{"compound": "Li4Cl3Br", "space_group": "C2/m, no. 12", "system": "ε_biax = -1.5% in the (001) plane", "method": "MACE-MPA-0 (machine-learned potential)", "volume [Å³ per atom]": 17.9}
{"compound": "BaMn2As2", "space_group": "I4/mmm", "system": "at 20 GPa", "method": "DFT-PBEsol", "volume [Å³ per atom]": 16.4}
{"compound": "NiSn4", "space_group": "Ccce, no. 68", "method": "DFT-PBEsol", "volume [Å³ per atom]": 22.2}
{"compound": "NiAuIn2", "space_group": "P2/m", "system": "+0.75% biaxial strain in the (100) plane", "method": "DFT-PBEsol", "volume [Å³ per atom]": 19.5}